r2SCAN meta-GGA predicts that MnPdPt₄As [P4/mmm, No. 123] has an unsigned quadrupole coupling constant (QCC) of As of 19.9 MHz and a highest As NQR frequency of 9.97 MHz.